DFT results

## MgCd2STe2 (P3m1), Hg substituting for Cd (next to 3 S and 1 Te), 1 in 8
r2SCAN+D3(BJ) results
substitutional energy: 1.04 eV

## monoclinic In3GaAl3P7 (Cm, No. 8), neutral indium antisite on the aluminum site (site 2 of 3), pure-element reservoirs, 42-atom supercell
DFT-r2SCAN results
defect formation enthalpy ΔH_f: 0.65 eV

## orthorhombic TiSiO4 (0 1 0) (Cmmm, No. 65), 6.3 Å thick film
DFT-PBEsol results
VBM depth below vacuum: 7.78 eV

## tetragonal Sc4Ge2N (I4/mmm, No. 139), sulfur at the nitrogen position, 1/5 substitution
DFT-HSE06 results
substitutional energy: 2.32 eV

## Sr2RuCoSi2 (P-4m2), neutral Sr vacancy, 24-atom cell
DFT-r2SCAN results
DOS within ~0.4 eV of E_F: 0.506 states/eV per atom

## YRuRh2C (P4/mmm), neutral Rh vacancy, 30-atom cell
DFT-PBEsol results
DOS within ~0.4 eV of E_F: 0.506 states/eV per atom

## FeF2 (C2/m), (100) surface, 7.7 Å film
DFT (LDA) results
remark: not the ground state
DOS within ~0.2 eV of E_F: 0.769 states/eV per atom
DOS spin polarization near E_F: -100 %
maximum spin magnetic moment on a single atom: 3.621 Bohr magnetons

## Ag3AuGeSb3 (P4/mmm)
DFT-r2SCAN results
ΔH_f: 0.22 eV/atom

## trigonal V4Cr2Mn3 (10-10) (P-3m1, No. 164), 13.9 Å thick film
PET-OMat-S (machine-learned potential) results
surface energy σ: 3.20 J/m²

## orthorhombic Ba4Ru3O10 (Cmce, No. 64), bismuth at the ruthenium position (site 1 of 2), 1/6 substitution
r2SCAN+rVV10 results
remark: doubtful: it includes the strain energy of another functional's geometry
substitutional energy: 1.88 eV

## trigonal RhZn2Al6 (P31m, No. 157), neutral aluminum vacancy (4-fold site), pure-element reservoirs, 27-atom supercell
PET-OMat-S (machine-learned potential) results
defect formation enthalpy ΔH_f: 1.20 eV

## trigonal Sr2Ca4La (P3m1, No. 156)
DFT-PBEsol results
second-order elastic constant C33: 33.39 GPa
second-order elastic constant C44: 7.49 GPa
ν_VRH: 0.316
v_L (polycrystal): 3.146 km s⁻¹
transverse wave speed c_T in a polycrystalline solid: 1.633 km s⁻¹
Debye temperature (elastic): 156.1 K